Computed values

crystal	case	theory	remark	result
fluorinated α-Al$_{2}$O$_{3}$(0001) with 10.2×10¹⁴ F/cm²	ligand transfer F* + SiCl(CH3)3 → Cl* + SiF(CH3)3, which hands Cl to a top Al atom (originally bonded to 2 O and 2 F), surface area of 1.37 nm² per cell	RPBE//r2SCAN+rVV10	not checked against measurements; the starting site has a lower form	adsorption energy of the unreacted molecule (negative = exothermic) 0.17 eV; reaction energy at infinite separation of both reactants and products -0.09 eV; energy of the adsorbed product state with respect to the separated reactants 0.09 eV; desorption energy (E$_{des}$) of the gas-phase product -0.18 eV
Si0.5Ge0.5(100)-(2×1), with one H on each dimer atom	etch step (*Ge)2(*SiH)Ge• + SF4(g) → (*Ge)2(*SiH)GeF + SF3(g) (the dangling bond taking F from SF4), 1.22 nm² cell	HSE06-D3(BJ)//r2SCAN+rVV10 with a ωB97M-V cluster correction	not checked against measurements; one random arrangement of the alloy	adsorption energy of the pre-reaction complex (negative if exothermic) -0.18 eV
β-Si$_{3}$N$_{4}$(0001) with a mixed termination of 6.0 NH$_{2}$ nm⁻² and 6.0 NH nm⁻²	etch step (*N)2(*NH)Si(OCH3) + HF(g) → (*N)2(*NH)SiF + CH3OH(g) (HF replacing OCH3), simulation cell of 1.50 nm²	HSE06-D3(BJ)//r2SCAN+rVV10 with a ωB97M-V cluster correction	not checked against measurements	adsorption energy of the pre-reaction complex (negative if exothermic) -0.79 eV
bare InP(110) surface	etch step PF3(g) → F (on 1 In) + PF2 (on 1 P) (PF3 breaking its P-F bond), surface area of 1.47 nm² per cell	HSE06-D3(BJ)//r2SCAN+rVV10	not checked against measurements	adsorption energy of the unreacted molecule (negative = exothermic) -0.51 eV; ΔE from the separated reactants to the product -0.17 eV